DFT results

## wurtzite GaN in P63mc, Li on Ga's site next to O on N's site, charge +1, spin 1, about C1 symmetry, nucleus: N with 3 Ga at 1.90 to 1.92 Å and 1 Li at 1.94 Å, 3.35 Å from the atom with the most spin
DD-PBE0 on HSE06 geometries results
isotropic part of the nitrogen-14 hyperfine tensor: 3.88 MHz
¹⁴N anisotropic hyperfine constant b (A∥ = a + 2b): 2.59 MHz
C_Q(¹⁴N): -1.20 MHz
atomic spin population (Voronoi partitioning): 0.111 electrons

## wurtzite AlN in P63mc, no. 186, Ge at the Al position next to Ge at the Al position (GeAl–GeAl), charge +1, spin 1/2, about Cs symmetry, nucleus: N with 3 Al at 1.87 to 1.91 Å and 1 Ge at 1.96 Å, 1.96 Å from the atom with the most spin
DD-PBE0 on HSE06 geometries results
remark: this charge is never the stable one
isotropic part of the nitrogen-14 hyperfine tensor: 62.9 MHz
¹⁴N anisotropic hyperfine constant b (A∥ = a + 2b): 5.99 MHz
C_Q(¹⁴N): 1.50 MHz
atomic spin population (Voronoi partitioning): 0.132 electrons